At the rev-vdW-DF2 level, Rh(CO) adsorbed on Al/Rh-terminated RhAl(110) precovered with 11.9 Al per nm² (1.01 nm² cell) shows a nearest surface Al distance from adsorbate Rh of 2.66 angstrom, a r(Rh–C) within the adsorbate of 1.87 angstrom and a r(C–O) within the adsorbate of 1.16 angstrom.